ωB97M-V with measured sublimation enthalpies run on reaction Ru(dmpd)2(g) + 28 O3(g) → Ru(s) + 14 CO2(g) + 11 H2(g) + 28 O2(g), dmpd: 2,4-dimethylpentadienyl (remark: this method missed its lab check) finished: reaction enthalpy at 298 K = -110.41 eV
CCSD(T) with measured sublimation enthalpies run on reaction MoCl5(g) + 5/2 chd(g) → Mo(s) + 5/2 C6H6(g) + 5 HCl(g), chd: 1,3-cyclohexadiene finished: reaction enthalpy at 298 K = -1.56 eV
ωB97M-V with measured sublimation enthalpies and rev-vdW-DF2's formation energy of the solid run on reaction NiCp(NO)(g) + 2 SiH4(g) → NiSi2(s) + 1/3 CpH(g) + 2/3 C2H2(g) + HCN(g) + CO(g) + 13/3 H2(g) (remark: this method missed its lab check) finished: reaction enthalpy at 298 K = -1.84 eV
ωB97M-V with measured sublimation enthalpies and rev-vdW-DF2's formation energy of the solid run on reaction Nb(CH3)3Cl2(g) + 3 SiH3CH3(g) → NbSi2(s) + SiCl2(g) + 3/2 H2(g) + 6 CH4(g) (remark: this method missed its lab check) finished: reaction enthalpy at 298 K = -4.60 eV
ωB97M-V with measured sublimation enthalpies and rev-vdW-DF2's formation energy of the solid run on reaction 3 Rh(acac)3(g) + 4/3 Si3H8(g) → Rh3Si4(s) + 9 CH3CCH(g) + 63/8 CH2CO(g) + 9/4 CO2(g) + 16/3 H2(g) + 45/8 H2O(g), acac: acetylacetonate (remark: this method missed its lab check) finished: reaction enthalpy at 298 K = 17.41 eV
CCSD(T) with measured sublimation enthalpies run on the reaction Ir(EtCp)(chd)(g) + 13 HCOOH(g) → Ir(s) + 26 CO(g) + 43/2 H2(g), chd: 1,3-cyclohexadiene finished: reaction enthalpy at 298 K = 18.72 eV
ωB97M(2) with measured sublimation enthalpies and rev-vdW-DF2's formation energy of the solid run on reaction 2 Ni(Me-amd)2(g) + SiH2Cl2(g) → Ni2Si(s) + 3 HMe-amd(g) + CH3NCCH2(g) + HCN(g) + 2 HCl(g), HMe-amd: N,N'-dimethylacetamidine, Me-amd: N,N'-dimethylacetamidinate (remark: the same calculation in ωB97M-V missed its lab check) finished: reaction enthalpy at 298 K = 1.84 eV
ωB97M-V with measured sublimation enthalpies run on reaction Rh(hfac)(CO)2(g) + 11/2 H2(g) → Rh(s) + CF3CHO(g) + 3 CO(g) + 2 CH4(g) + 3 HF(g), hfac: hexafluoroacetylacetonate (remark: this method missed its lab check) finished: reaction enthalpy at 298 K = -2.40 eV
ωB97M-V with measured sublimation enthalpies and rev-vdW-DF2's formation energy of the solid run on the reaction 2 Ru(chd)(CO)3(g) + 9 SiH2Cl2(g) → Ru2Si3(s) + 2 C6H6(g) + 6 SiHCl3(g) + 6 CO(g) + 8 H2(g), chd: 1,3-cyclohexadiene (remark: this method missed its lab check) finished: reaction enthalpy at 298 K = -1.65 eV
ωB97M(2) with measured sublimation enthalpies run on Co(CO)₄(g) = Co(s) + 4 CO(g) (remark: the same calculation in ωB97M-V missed its lab check) finished: reaction enthalpy at 298 K = 2.95 eV
CCSD(T) with measured sublimation enthalpies and rev-vdW-DF2's formation energy of the solid run on reaction Pt(acac)2(g) + 1/2 Si2H6(g) → PtSi(s) + 2 CH3C(O)CHCCH2(g) + 1/2 H2(g) + 2 H2O(g), acac: acetylacetonate finished: reaction enthalpy at 298 K = -0.01 eV
ωB97M-V with measured sublimation enthalpies and rev-vdW-DF2's formation energy of the solid run on reaction Co(iPr-amd)2(g) + 2 SiH2Cl2(g) → CoSi2(s) + 2 CH3CCH(g) + 4 CH3CN(g) + C2H4(g) + 5 H2(g) + 4 HCl(g), iPr-amd: N,N'-diisopropylacetamidinate (remark: this method missed its lab check) finished: reaction enthalpy at 298 K = 10.69 eV
ωB97M(2) with measured sublimation enthalpies and rev-vdW-DF2's formation energy of the solid run on the reaction Ni(iPr-dad)2(g) + 1/2 Si2H6(g) → NiSi(s) + 10/3 CH3CHCH2(g) + 2 CH3CN(g) + 2 HCN(g) + 7/2 H2(g), iPr-dad: 1,4-diisopropyl-1,4-diazabutadiene (remark: the same calculation in ωB97M-V missed its lab check) finished: reaction enthalpy at 298 K = 3.86 eV
ωB97M(2) with measured sublimation enthalpies and rev-vdW-DF2's formation energy of the solid run on the reaction Cu(hfac)2(g) + 2 Al(C2H5)3(g) → CuAl2(s) + 3/2 CF3CHCHC(CF3)O(g) + 6 C2H4(g) + HCHO(g) + 3/2 CO(g) + 3 HF(g), hfac: hexafluoroacetylacetonate (remark: the same calculation in ωB97M-V missed its lab check) finished: reaction enthalpy at 298 K = 4.06 eV
ωB97M-V with measured sublimation enthalpies and rev-vdW-DF2's formation energy of the solid run on reaction 1/2 [RhCl(PF3)2]2(g) + SiHCl3(g) + 3/2 H2(g) → RhSi(s) + 2 PF3(g) + 4 HCl(g) (remark: this method missed its lab check) finished: reaction enthalpy at 298 K = 1.26 eV
ωB97M-V with measured sublimation enthalpies and rev-vdW-DF2's formation energy of the solid run on the reaction Co(Me-amd)2(g) + 3/2 Al(CH3)2Cl(g) → CoAl(s) + 1/2 AlCl3(g) + 2 CH3CN(g) + 5/2 C2H2(g) + 2 HCN(g) + 7 H2(g), Me-amd: N,N'-dimethylacetamidinate (remark: this method missed its lab check) finished: reaction enthalpy at 298 K = 9.15 eV